Simulation summary

e + NbS → Nb+ + S- + e (ion-pair production, gas phase) | CCSD(T)//ωB97X-D3(BJ) (remark: not checked against measurements; some of this molecule's thresholds have a large triples correction; an atom's spin-orbit lowering may be too small) | thermodynamic threshold energy at 0 K 10.22 eV
the gas-phase ion-pair formation e⁻ + InF2(NH2) → InF(NH2)⁺ + F⁻ + e⁻ | r²SCAN-D4//ωB97X-D3(BJ) (remark: not checked against measurements) | thermodynamic threshold energy at 0 K 9.09 eV
gas-phase reaction e + SiOCl(OH) → SiCl(OH) + O⁺ + 2e | B2GP-PLYP-D3(BJ)//ωB97X-D3(BJ) (remark: not checked against measurements) | thermodynamic threshold energy at 0 K 19.18 eV
gas-phase ion-pair formation e⁻ + IrCp(CO)(NCMe) → Ir(CO)(NCMe)⁺ + Cp⁻ + e⁻, NCMe: acetonitrile | r²SCAN-D4//ωB97X-D3(BJ) (remark: not checked against measurements) | thermodynamic threshold energy at 0 K 8.73 eV
the gas-phase ion-pair formation e⁻ + n-C5H12 → nBu⁺ (rearranged) + CH3⁻ + e⁻, parent molecule: pentane | B2GP-PLYP-D3(BJ)//ωB97X-D3(BJ) (remark: not checked against measurements) | thermodynamic threshold energy at 0 K 10.76 eV
gas-phase dissociative ionization e⁻ + ZnCpMe → ZnMe + Cp⁺ + 2 e⁻ | r²SCAN-D4//ωB97X-D3(BJ) (remark: not checked against measurements) | thermodynamic threshold energy at 0 K 11.12 eV
gas-phase dissociative ionization e⁻ + GeCl2(OiPr) → GeCl(OiPr) + Cl⁺ + 2 e⁻ | r²SCAN-D4//ωB97X-D3(BJ) (remark: not checked against measurements) | thermodynamic threshold energy at 0 K 15.10 eV
reaction SO(OH)<sub>2</sub>(g) + e⁻ → SO(OH)⁻(g) + OH(g), parent molecule: sulfurous acid | r²SCAN-D4//ωB97X-D3(BJ) (remark: not checked against measurements) | thermodynamic threshold energy at 0 K 2.13 eV